Simulation summary

With RPBE on r²SCAN geometries, we obtain for Mg on Pd's site in amorphous Pd80Si20 (mean over sites) (remark: not checked against measurements; a learned potential made the glass; some hops differ from the host atom's; only 2 sites gave a value; sites were chosen for an easy hop of the host's atom) a defect-pair binding energy with a neighbouring V_Pd (positive: attractive, negative: repulsive) of 0.07 eV.